Computed values

ordered Zr0.25Ti0.75Zn2 (P3m1, #156), neutral Ti vacancy (VTi) (next to 3 Ti, 12 Zn and 1 Zr), 36-atom cell / DFT-r2SCAN / average nearest-neighbor outward relaxation at the defect site: 0.004 Å / maximum change in position of a host atom: 0.067 Å